Simulation summary

[PBEsol+DMFT] CoPtCuAl5 [P4mm], (110) surface plane, film 6.0 angstroms in thickness: largest paramagnetic-state d-shell local moment at long times = 0.488 Bohr magnetons, largest instantaneous d-electron local moment = 1.420 Bohr magnetons, quasiparticle mass enhancement = 1.362